## C8H7KO2S (#14)
r2SCAN+rVV10 results
hole effective mass along the b axis: 9.1 m₀
hole effective mass at 4° from the c* axis: 14 m₀
effective hole mass along a direction 4° from the a axis: 36 m₀